According to DFT-r2SCAN, the trigonal TaMo5HTe8(10-11) surface (space group P3_1) (slab: large) has an adsorption energy of C by r2SCAN of 3.12 eV, an adsorption energy of O by r2SCAN of -0.69 eV and an adsorption energy of C less that of O by r2SCAN of 3.81 eV.